DFT results

## CdCo5In10 in Pm
r²SCAN results
mean atomic volume: 20 A^3/atom

## NiPSi in P213
r²SCAN results
mean atomic volume: 14 A^3/atom

## SrCa3Al3Si5 in P3m1
r²SCAN, harmonic results
r2SCAN-calculated lowest optical vibrational frequency at Γ (minus sign for imaginary modes): 68 1/cm
r2SCAN wavenumber of the highest optical mode at Γ excluding the non-analytical term: 463 1/cm
lowest cell-doubling phonon frequency (r2SCAN, negative if imaginary): 35 1/cm
r2SCAN most negative phonon frequency (0 if no imaginary modes): 0 1/cm
maximum phonon energy ħω_max (r²SCAN): 463 1/cm
average phonon frequency (r2SCAN): 214 1/cm

## potassium cyanamide in C2/m, temperature: 300
Boltzmann equation in the hybrid HSE06 results
mean relative phonon linewidth at room temperature (BTE, HSE06): 8.88 %

## BCa3O3Sb in P63/mmc
HSE06 results
calculated minimum direct band gap: 3.22 eV
calculated band gap including spin-orbit coupling: 2.72 eV

## GeSiTc4 in P4/mmm
r²SCAN results
Allen-Dynes logarithmic average frequency ω_ln calculated with the r2SCAN functional: 22.6 meV
clean-limit London penetration depth (r2SCAN): 42 nm
intrinsic coherence length ξ_0 from r²SCAN: 483 nm
Fermi-surface variation of the superconducting energy gap Δ calculated with r2SCAN: 54 %
λ⟨ω²⟩ (r2SCAN): 294 meV²

## GaN2Zr3 in P63/mmc
r²SCAN results
mean atomic volume: 15 A^3/atom

## Mg3N3OTa in R3m
r²SCAN results
ε_∞: 7.15
min ω_opt(Γ): 163 1/cm
frequency of the highest optical mode at the Γ point (LO–TO splitting included): 756 1/cm
average polar-mode frequency ⟨ω⟩: 221 1/cm